First-principles data

According to r2SCAN+rVV10, the reaction SiH3Cl(g) → SiH2Cl* + H* (dissociative adsorption) at two bonded surface atoms (bare Si and bare Si) on Si(110) surface with all other surface sites capped by H (A = 1.25 nm² per surface cell) (remark: this method missed its lab check on barriers) has a ΔE‡ (from the adsorbed state) of 0.16 eV, a ΔETS with reactants at infinite separation as reference of -0.29 eV, a reverse reaction barrier of 2.13 eV and an Ea,overall (largest energy increase from any state to a later one) of 0.16 eV.
At the HSE06-D3(BJ)//r2SCAN+rVV10 level, the etch step (*O)2Si(OH)2 + HF(g) → (*O)2SiF(OH) + H2O(g) (HF replacing OH, with a neighbouring group of the surface as the proton's relay) on α-quartz SiO2(0001) with 9.7 geminal silanols per nm² (1.44 nm² cell) (remark: r2SCAN+rVV10 missed its lab check on barriers; a lower path may exist) shows a barrier height measured from the adsorbed state of 1.38 eV, a saddle-point energy relative to the separated reactants of 0.83 eV and a backward barrier from the adsorbed product state of 1.21 eV.
According to HSE06-D3(BJ)//r2SCAN+rVV10, the reaction O-H* + PCl3 → O-PCl2* + HCl on a-Al2O3 with an OH site density of 7.2 sites/nm² (A = 1.11 nm² per cell) (remark: r2SCAN+rVV10 missed its lab check on barriers; a lower path may exist; includes a surface proton's move; one patch of a glass that a learned potential made; other bonds change too; the slab has a lower form) has a barrier height measured from the adsorbed state of 0.85 eV.
At the RPBE//r2SCAN+rVV10 level, the reaction BH3(g) → BH2* + H* (dissociative adsorption) at the two atoms of one dimer (bare Ge and bare Ge) on 2×1-reconstructed clean Ge(001) surface at +1.5% biaxial in-plane strain (A = 2.64 nm² per surface cell) (remark: r2SCAN+rVV10 missed its lab check on barriers) shows a ΔE‡ (from the adsorbed state) of 0.19 eV and a ΔETS with reactants at infinite separation as reference of -0.71 eV.